{"compound": "cubic CuMn3Zn4", "space_group": "Im-3m", "system": "-3% (111) biaxial strain, out-of-plane dimension fixed", "method": "PBE", "density of states within about 0.4 eV of the Fermi energy [states/eV per atom]": 0.517, "max. atomic spin moment ms [μB]": 3.068, "elastic strain energy [meV atom⁻¹]": 25.53}